{"formula": "(0001) hexagonal In₂Pd₄LaSr surface", "sg": "P6̄m2, No. 187", "case": "outermost layer half a plane of Sr, subsurface Pd", "xc": "r2SCAN", "outer atoms move out from slab middle (Sr) [Å]": -0.25}
{"formula": "(110) columbite-type Nb₂MgO₆ surface", "case": "outermost layer O, subsurface O and MgNb, from the bulk band edges", "xc": "r2SCAN", "electron affinity [eV]": 3.3}